Calculated properties

Crystal & Symmetry & Method & Mean atomic volume [Å3/atom] \\
\hline
Cd12Zn3PdTe16 & I-42m & r2SCAN+rVV10 & 32.7 \\